[OFR2] Sr3Au2Mg2P4 (P-3m1, No. 164): enthalpy of formation = -1.02 eV atom⁻¹
[PET-OMat-S (machine-learned potential)] La2AuCuGe2 (P-6m2, No. 187): enthalpy of formation = -0.77 eV atom⁻¹
[r2SCAN] CdHg3SeTe3 (R3m): enthalpy of formation = -0.30 eV atom⁻¹
[vdW-DF3-opt2] HfNb3S6Te2 (P3m1): enthalpy of formation = -1.08 eV atom⁻¹